DFT results

According to optPBE-vdW, RuTiBaO$_{6}$ [P312, No. 149] has a calculated electronic band gap of 0.00 eV.
At the OFR2 level, FeRu$_{2}$Ti$_{3}$ [P4/mmm, No. 123] (at p = 6 GPa) shows a calculated electronic band gap of 0.00 eV.